First-principles data

Task: estimate the PBEsol on HSE06 geometries result for a Fe_i center in α-quartz silica [P3_221, No. 154] (charge +2, spin 2, about C1 symmetry, nucleus: O with 2 Si at 1.65 to 1.68 Å and 1 Fe at 2.21 Å, 2.21 Å from the atom with the most spin).
Answer: ¹⁷O isotropic hyperfine coupling constant -10.5 MHz, ¹⁷O anisotropic hfi parameter (A∥ − a)/2 -2.01 MHz, ¹⁷O quadrupole coupling constant 4.74 MHz and Voronoi spin population of the atom 0.051 electrons

Q: What does transition-state theory on r²SCAN+rVV10 give for tricarbonyl(trimethylenemethane)ruthenium adsorbed on a full inhibitor layer of acetic acid (bound by AcOH + OH* → C2H3O2* + H2O; 3.4 per nm²), less one molecule per cell, on W native oxide, modeled as a-WO3 with 4.1 OH/nm² (1.46 nm² cell) (remark: not checked against measurements; one patch of a glass that a learned potential made; with estimated vibrations)?
A: The molecular desorption activation energy from the local Arrhenius slope at 250 °C is 0.67 eV, the log10 of the attempt frequency for molecular desorption in s⁻¹ at 250 °C is 17.6, the 150 °C rate constant for desorption as the intact molecule, as log10(k/s⁻¹) is 9.6, the 250 °C rate constant for desorption as the intact molecule, as log10(k/s⁻¹) is 11.1 and the 350 °C rate constant for desorption as the intact molecule, as log10(k/s⁻¹) is 12.1.

Q: What does HSE06 give for a V_O center in monoclinic gallium oxide (on the O site with 3 Ga neighbours at a mean 1.91 Å, net spin 1 μB at charge +1 and 0 μB at charge 0, in a metastable form at charge 0) (remark: one charge is never the lowest (negative U))?
A: The total mass-weighted distortion ΔQ (+1/0) is 3.93 amu^½ Å and the maximum ionic displacement between the +1 and 0 charge states is 0.32 angstrom.

Task: estimate the r²SCAN with half a core hole result for an O atom (neighbours Ga at 1.83 Å (which has 4 O), In at 2.24 Å (6 O), In at 2.24 Å (6 O)) in In-Ga-Zn oxide (amorphous, 2:2:1 metal atomic ratio) (defect-free, quenched sample 2, 1 eV broadening, energy scale calibrated to ZnO's measured peak) (remark: such values missed their lab check; a learned potential made the glass).
Answer: O K-edge absorption onset at a cross section of 0.25 Mb 531.90 eV, center of mass of the O K-edge XAS spectrum between 528 and 548 eV 538.33 eV, photon energy of the 1st of 4 absorption maxima at the oxygen K edge 534.0 eV, energy of the 2nd of 4 peaks in the O K-edge XANES 535.3 eV, O K-edge absorption peak energy (3rd of 4 peaks) 538.9 eV and O K-edge NEXAFS peak position (4th of 4) 544.4 eV

Q: What does r²SCAN-D4//ωB97X-D3(BJ) give for the gas-phase dissociative ionization e⁻ + HiPr-fmd → (CH3)2CHNHCHNC(CH3)2⁺ + H + 2 e⁻ (parent molecule: N,N'-diisopropylformamidine)?
A: The thermochemical threshold at 0 K is 8.67 eV.

Task: estimate the LDA on r²SCAN+rVV10 geometries result for a freestanding (001)-oriented monoclinic HfO2 (P21/c) thin film with a thickness of 6 cation layers (2×1 cell, bare, doped with 1 Al for Hf and 1 interstitial H per 53 Å² cell, dopants in the second cation layer) (remark: not checked against measurements).
Answer: Al dopant formation energy with α-Al2O3 and H2O as sources and monoclinic HfO2 as sink 0.416 eV per Al and doping-induced change in the vacuum level difference (dopant-side surface minus opposite surface) -0.25 eV

Q: What does ωB97M-V/SMD//B3LYP-D4 give for the first transition state in the aqueous cleavage of the B-O bond of B(OH)2-OPO(OH)2 (a cluster model of borophosphosilicate glass) by HF (3 further explicit waters, etchant at 1 mol/L, associative path; at this point: B-F forms and H transfer)?
A: The Wiberg bond index of the B–O bond to the leaving group is 0.82, the IAO charge on the central B atom is 0.95 e, the IAO-derived partial atomic charge on the O being displaced is -0.84 e and the Wiberg index of the developing B···F bond is 0.23.

Q: What does PBEsol + Boltzmann transport with a constant mean free path give for tetragonal Cs5Hg19 [I4/m, No. 87] (r2SCAN structure) (remark: the same calculation in r2SCAN missed its lab check)?
A: The apparent carrier density 1/(e·abs(⟨RH⟩)) at 295 K is 0.233 ×10²² cm⁻³ and the Hall mobility μH at 295 K per nanometer of mean free path is 6.00 cm²/Vs.

Q: What does B3LYP-D4/C-PCM give for the second intermediate in the aqueous cleavage of the Si-C bond of Si(OH)3-C(SiH3)3 (a cluster model of SiC or SiCO) by HF2⁻ (3 further explicit waters, etchant at 1 mol/L, associative path; at this point: with the bond broken and a new group on the center)?
A: The Si(central)–C(leaving) bond length is 5.025 angstrom, the Si–F distance to the incoming group is 1.611 angstrom and the ∠(new ligand–central atom–leaving group) is 121 degrees.

Task: estimate the r²SCAN+rVV10//rev-vdW-DF2 result for the reaction Al(CH3CH(CH3)O)(N(CH3)2)* → Al(CH3CH(CH3)O)* + N(CH3)2* on Al-terminated Al3Ti(110) (remark: this method puts whole depositions too far uphill).
Answer: ΔEr (each adsorbed species calculated separately) 0.59 eV

Q: What does PBE0-D3(BJ) give for the gas-phase reaction Zr(NEt2)(OMe)3 → Zr(OMe)3 + NEt2?
A: The R(Zr-N_LG) in the reactant, LG = leaving group is 2.046 angstrom, the total bond order to the leaving ligand (Wiberg-Mayer analysis) is 0.92, the compliance-based force constant of the bond that breaks is 282 N/m, the net Bader charge on the leaving group in the reactant is -0.58 e and the vertical electronic dissociation energy (unrelaxed fragments) is 384 kJ mol⁻¹.

Q: What does PBEsol give for a single Mo adatom on Mo(100) (remark: probably depends on the cell's size)?
A: The shortest distance to an Mo atom at the most stable adsorption site is 2.51 angstrom, the vertical distance above the outermost atom of the clean surface, at the minimum-energy site is 1.40 angstrom, the net Bader charge at the lowest-energy adsorption site is -0.25 e and the magnitude of the adatom's Hirshfeld magnetic moment (spin only) at the lowest-energy site is 0.00 μ_B.

Task: estimate the scalar-relativistic CCSD(T) result for an isolated pair of neutral H and He atoms (lowest electronic state found, relative to the separate atoms) (remark: not checked against measurements).
Answer: interatomic potential energy U(r) at r = 1.2 Å 1.141 eV, interatomic potential energy U(r) at r = 1.3 Å 0.853 eV, interatomic potential energy U(r) at r = 1.4 Å 0.633 eV, interatomic potential energy U(r) at r = 1.5 Å 0.467 eV, interatomic potential energy U(r) at r = 1.6 Å 0.343 eV and interatomic potential energy U(r) at r = 1.8 Å 0.180 eV

Task: estimate the RPBE on rescaled rev-vdW-DF2 geometries result for a substitutional chlorine impurity on a host site 2.2 Å below the stepped (211) face of iridium (Cl relaxes off the site) (remark: the same calculation in rev-vdW-DF2 missed its lab check on pure metals; metastable, as the impurity lies over 1 eV lower away from the site).
Answer: formation energy of substitutional Cl on the Ir site relative to HCl(g) − 1/2 H2(g) and Ir(s) 4.88 eV and E_seg (vs. equivalent site 4.6 Å deep, negative when this site is preferred) -0.53 eV

Task: estimate the r²SCAN on HSE06 geometries result for the V_Si-V_C associate in 4H-silicon carbide [P6_3mc, No. 186] (4H polytype, charge -1, spin 1/2, on the quasi-cubic site of C and the quasi-cubic site of Si, about Cs symmetry, nucleus: Si with 4 C at 1.82 to 1.90 Å, 1.82 Å from the atom with the most spin, mean of 2 alike) (remark: the isotropic part lacks core polarization).
Answer: ²⁹Si isotropic hf coupling (Axx + Ayy + Azz)/3 29.8 MHz and ²⁹Si anisotropic HFCC A_aniso (A∥ = A_iso + 2A_aniso) 0.68 MHz

Q: What does r²SCAN+rVV10//rev-vdW-DF2 give for CCHCHCHCO(ads) → CHCHCHC(ads) + CO(ads) on Rh(211) (remark: the same calculation in rev-vdW-DF2 missed its lab check; the slab's lower magnetic state isn't used)?
A: The activation barrier relative to the adsorbed reactant is 0.73 eV.